1. Al₈SbAs₇ (space group F-43m), Bi_{As}, ordered alloy, Wyckoff position 4b, coordinated by 4 Al at an average distance of 2.48 Å: DD-RSH-CAM distance from the Bi atom to its nearest neighbour, Al (charge 0) 2.65 Å, displacement of the Bi atom from the lattice site (charge 0) 0.00 Å